Computed values

- SrLaCuSe3 (P21/m): PBEsol atomic volume 26 Å3/atom
- Sc4CS3 (No. 139), (100) surface plane, 12.6 Å thin film: r²SCAN mean distance to the closest neighbouring atom 2.383 Å, film thickness (nucleus to nucleus) 10.57 Å, shortest interatomic distance 2.179 Å
- Au4Ag5InSn2 (P3m1): MS-PBEl electronic density of states near the Fermi level (within about 0.4 eV) 0.303 states/eV per atom
- Ga4As3Sb (No. 8), Te-on-Sb substitution (site 2 of 2), site fraction 1/6: r2SCAN+D3(BJ)-ATM (remark: doubtful) energy of substitution 0.4 eV
- Cu2NiPd (No. 166), (11-20) surface plane, 7.8 Å thin film: r²SCAN E_vac − EF 4.5 eV
- Ru2CsAs2 (No. 139), (101) surface plane, 3.9 Å thin film: r²SCAN mean distance to the closest neighbouring atom 2.635 Å, film thickness (nucleus to nucleus) 2.720 Å, shortest interatomic distance 2.335 Å
- CaCl2-type platinic oxide, Ga-on-Pt substitution, site fraction 1/8: r²SCAN cell parameter a 4.564 Å, b lattice parameter 4.468 Å, unit-cell edge length c 3.132 Å, mean dopant–neighbour distance over the 6 closest atoms 1.963 Å, atomic volume change ΔΩ/Ω0 -0.647 %
- Cu3Ag2 (No. 84), Cd-on-Cu substitution (next to 6 Ag and 6 Cu), site fraction 1/18: PBEsol cell parameter a 5.991 Å, unit-cell edge length c 3.843 Å, mean dopant–neighbour distance over the 12 closest atoms 2.759 Å, atomic volume change ΔΩ/Ω0 2.000 %
- Ga6Mn5 (No. 71), (001) surface plane, 11.8 Å thin film: r2SCAN+rVV10 electronic density of states near the Fermi level (within about 0.2 eV) 0.506 states/eV per atom, spin polarisation near the Fermi level -31.65 %, maximum site-projected spin moment 3.993 μ_B
- CuNiPtTa (No. 119), (100) surface plane, 3.8 Å thin film: PBEsol E_vac − EF 4.9 eV
- Y2SSeH2 (P-3m1), (11-20) surface, 7.5 Å film: r²SCAN surface energy per unit area 1.1 J m-2
- cadmium(II) selenide (No. 136), (100) surface plane, 11.1 Å thin film: HISS ionization potential (IP) 6.6 eV [measured: CdSe (P63mc): ionisation energy = 6.65 eV]
- Sn6Pd6Ca (No. 12): PBEsol electronic density of states near the Fermi level (within about 0.4 eV) 0.422 states/eV per atom
- Y4Pd3Cu (Pmm2), neutral Cu-on-Y antisite (next to 2 Cu and 5 Pd), 32-atom cell: r²SCAN mean radial shift ⟨Δr⟩ of the defect's first neighbours (negative if inward) -0.123 Å, maximum displacement of a host atom from its unrelaxed position 0.235 Å
- Sr2Ba2P2O (No. 139): LDA softest optical mode frequency at q = 0 (negative if unstable) 43.91 cm^-1
- Al7Ni5Ca (No. 44), neutral Al antisite on the Ni site (next to 6 Al and 4 Ni), 26-site supercell, all Δμ = 0 relative to the elemental phases: MS0 (remark: doubtful: it includes the strain energy of another functional's geometry) E_f -0.1 eV
- Sc6Ge2PS3 (No. 12), neutral S antisite on the Ge site, periodic cell with 36 atoms: r²SCAN electronic density of states near the Fermi level (within about 0.4 eV) 0.290 states/eV per atom
- Ni6Fe5Mn (No. 12): PET-OMat-S (machine-learned potential) softest optical mode frequency at q = 0 (negative if unstable) 119.2 cm^-1
- PtSnS2Te2 (No. 44), (110) surface plane, 10.8 Å thin film: r2SCAN+SOC EA 4.9 eV
- Y2CaTe3 (No. 164): PBEsol (remark: without LO-TO splitting) highest-frequency Γ mode without LO–TO splitting 187 cm^-1
- CrBaSeO6 (No. 5), neutral Cu in an interstitial position, 27-site supercell, all Δμ = 0 relative to the elemental phases: HSE06 (remark: doubtful: it includes the strain energy of another functional's geometry) E_f -1.0 eV
- RhFeSe2 (No. 115), nanosheet, 2 monolayers: rVV10 electronic density of states near the Fermi level (within about 0.2 eV) 0.503 states/eV per atom
- mercury(II) selenide (No. 59), (001) surface plane, 12.8 Å thin film: PBEsol E_vac − EF 4.8 eV
- GaAl3P2Sb2 (Cm), (010) surface, 6.2 Å film: PBEsol ionization potential (IP) 5.2 eV
- Pt6Ge3Si (No. 12), neutral Pt vacancy (next to 3 Ge, 4 Pt and 2 Si), periodic cell with 30 atoms: r²SCAN mean radial shift ⟨Δr⟩ of the defect's first neighbours (negative if inward) -0.093 Å, maximum displacement of a host atom from its unrelaxed position 0.226 Å
- Ba4Au3Zn (Pmm2), In substituting for Zn, 1 in 4: HSE06 electronic density of states near the Fermi level (within about 0.4 eV) 0.627 states/eV per atom
- Sn2Au9Ca3 (No. 12), neutral Au vacancy (next to 4 Au and 4 Sn), periodic cell with 28 atoms: optB88-vdW electronic density of states near the Fermi level (within about 0.4 eV) 0.380 states/eV per atom
- NiRb2Sb2, (100)-oriented slab, thickness: approx. 7 Å, indexing: ordered cell: LDA EA 2.2 eV
- ZnIrMg4 (No. 87): mBEEF electronic density of states near the Fermi level (within about 0.4 eV) 0.419 states/eV per atom
- AlZn3Ag4Ca2 (No. 115): r²SCAN (remark: doubtful) electronic density of states near the Fermi level (within about 0.4 eV) 0.396 states/eV per atom
- Ni4Pt3Co3Fe2 (No. 2): r²SCAN heat of formation -0.1 eV/atom
- Na2K3RbAs2 (No. 156), neutral Na antisite on the K site (next to 4 As, 4 K and 3 Na), 32-site supercell, all Δμ = 0 relative to the elemental phases: HSE06 (remark: doubtful: it includes the strain energy of another functional's geometry) E_f 0.0 eV